| Crystal | System | Theory | Remark | ΔE_ZPE‡ (forward, H) [eV] | ZPE(TS) − ZPE(initial state), D isotope [eV] | ZPVE correction to the reverse reaction barrier with H [eV] | Zero-point shift of the backward barrier, ²H [eV] | Zero-point vibrational energy (ZPVE) correction to the energy of reaction, with H [eV] | Reaction-energy shift from zero-point motion for ²H [eV] |
|---|---|---|---|---|---|---|---|---|---|
| regular silicon-silicon bond near the interface of SiO₂ with (001) silicon (structural model 3) | 1.6 Å into the Si from interface 1, total charge 0, reaction: Si-Si + H2S → Si-SH + H-Si | DFT-r2SCAN | one path at one site in one model; an end point may not be fully relaxed; more than one step, with one saddle converged; the products have a lower arrangement; only H's modes are counted, with one too many at the saddle; not checked against measurements | -0.035 | -0.025 | -0.018 | -0.013 | -0.017 | -0.012 |